{"compound": "Y₈IrGa₂", "space_group": "C2/m, No. 12", "method": "r2SCAN meta-GGA", "bare Drude plasma energy [eV]": 1.74, "smallest principal value of unscreened ħω_p [eV]": 1.60, "energy of the lowest plasmon mode [eV]": 12.67, "quasi-static Q_LSPR (−ε_1/ε_2) at 633 nm": 0.07, "solar energy absorption of an opaque layer [%]": 45, "VLT (10 nm film) [%]": 29}
{"compound": "ErCdGa", "space_group": "P6̄2m, No. 189", "method": "r2SCAN meta-GGA", "bare Drude plasma energy [eV]": 1.80, "smallest principal value of unscreened ħω_p [eV]": 1.31, "energy of the lowest plasmon mode [eV]": 12.41, "solar energy absorption of an opaque layer [%]": 43, "VLT (10 nm film) [%]": 18, "hyperbolic window width [eV]": 0.00}
{"compound": "PaRu₂Au", "space_group": "P4/mmm, No. 123", "method": "r2SCAN meta-GGA", "bare Drude plasma energy [eV]": 5.51, "smallest principal value of unscreened ħω_p [eV]": 4.85, "energy of the lowest plasmon mode [eV]": 14.11, "solar energy absorption of an opaque layer [%]": 43, "VLT (10 nm film) [%]": 22, "hyperbolic window width [eV]": 0.00}
{"compound": "Ti₄TaC₄", "space_group": "I4/m, No. 87", "method": "r2SCAN meta-GGA", "bare Drude plasma energy [eV]": 3.72, "smallest principal value of unscreened ħω_p [eV]": 3.28, "energy of the lowest plasmon mode [eV]": 21.94, "solar energy absorption of an opaque layer [%]": 48, "VLT (10 nm film) [%]": 26, "hyperbolic window width [eV]": 0.00}
{"compound": "BaSrPdAu", "space_group": "F4̄3m, No. 216", "method": "r2SCAN meta-GGA", "bare Drude plasma energy [eV]": 4.32, "energy of the lowest plasmon mode [eV]": 1.20, "transparency window width above the plasmon energy [eV]": 0.00, "solar energy absorption of an opaque layer [%]": 49, "VLT (10 nm film) [%]": 29, "⟨ε_2^inter⟩ (800–2500 nm)": 4.2}
{"compound": "Ti4Ge2CO", "space_group": "P-3m1", "method": "r2SCAN meta-GGA", "bare Drude plasma energy [eV]": 3.90, "smallest principal value of unscreened ħω_p [eV]": 2.84, "energy of the lowest plasmon mode [eV]": 16.65, "quasi-static Q_LSPR (−ε_1/ε_2) at 633 nm": 0.07, "solar energy absorption of an opaque layer [%]": 41, "VLT (10 nm film) [%]": 25}
{"compound": "BaLaMg₂Ru", "space_group": "P4/mmm, No. 123", "method": "r2SCAN meta-GGA", "bare Drude plasma energy [eV]": 4.30, "smallest principal value of unscreened ħω_p [eV]": 3.73, "energy of the lowest plasmon mode [eV]": 11.55, "solar energy absorption of an opaque layer [%]": 46, "VLT (10 nm film) [%]": 35, "hyperbolic window width [eV]": 0.00}
{"compound": "BaFeAl₃", "space_group": "Pm3̄m, No. 221", "method": "r2SCAN meta-GGA", "bare Drude plasma energy [eV]": 2.22, "energy of the lowest plasmon mode [eV]": 12.27, "solar energy absorption of an opaque layer [%]": 55, "VLT (10 nm film) [%]": 19, "⟨ε_2^inter⟩ (800–2500 nm)": 11}
{"compound": "CaGa7", "space_group": "C2/m", "method": "r2SCAN meta-GGA", "bare Drude plasma energy [eV]": 5.94, "smallest principal value of unscreened ħω_p [eV]": 5.08, "energy of the lowest plasmon mode [eV]": 13.13, "quasi-static Q_LSPR (−ε_1/ε_2) at 633 nm": 0.41, "solar energy absorption of an opaque layer [%]": 26, "VLT (10 nm film) [%]": 9}
{"compound": "MnFe", "space_group": "Pmma, No. 51", "method": "r2SCAN meta-GGA", "bare Drude plasma energy [eV]": 2.31, "smallest principal value of unscreened ħω_p [eV]": 1.85, "energy of the lowest plasmon mode [eV]": 14.00, "solar energy absorption of an opaque layer [%]": 41, "VLT (10 nm film) [%]": 21, "hyperbolic window width [eV]": 0.00}
{"compound": "Cr5Ir", "space_group": "Cmmm", "method": "r2SCAN meta-GGA", "bare Drude plasma energy [eV]": 3.04, "smallest principal value of unscreened ħω_p [eV]": 2.69, "energy of the lowest plasmon mode [eV]": 13.01, "solar energy absorption of an opaque layer [%]": 44, "VLT (10 nm film) [%]": 20, "hyperbolic window width [eV]": 0.00}
{"compound": "Sc₅MgRu₆", "space_group": "Immm, No. 71", "method": "r2SCAN meta-GGA", "bare Drude plasma energy [eV]": 5.18, "smallest principal value of unscreened ħω_p [eV]": 4.53, "energy of the lowest plasmon mode [eV]": 11.05, "quasi-static Q_LSPR (−ε_1/ε_2) at 633 nm": 0.66, "solar energy absorption of an opaque layer [%]": 34, "VLT (10 nm film) [%]": 52}